Simulation summary

GGA-PBE run on perovskite GdCrO3 finished: bulk modulus = 184 GPa
r2SCAN meta-GGA run on SrAl2O4 (Pnma) finished: formation energy = -3.16 eV per atom; vs observed: SrAl2O4 (P21): formation enthalpy = -2340.5 kJ/mol, or -3.4654 eV/atom (298 K)